DFT results

| Compound | Space group | System | Theory | Result |
|---|---|---|---|---|
| orthorhombic Cs₂SrTe₂ | Ibam | nonmagnetic calculation | r2SCAN meta-GGA | ρ 3.71 g cm⁻³; crystal binding energy relative to isolated atoms 3.02 eV atom⁻¹ |
| Bi4MgTe7 | P-3m1 | - | optB86b-vdW | mean atomic volume 33.4 A^3/atom |
| Ba2Zr2Si3O12 | P213 | (110) surface | r2SCAN meta-GGA | γ_surf 1.11 J m-2 |
| cubic Na₃SbSe₃ | P2₁3 | - | HSE06 hybrid DFT | computed smallest direct band-gap energy E_g,dir 2.79 eV |